{"formula": "WN", "sg": "P63mc", "xc": "PBEsol", "remark": "without LO-TO splitting", "highest zone-center phonon [cm⁻¹]": 737}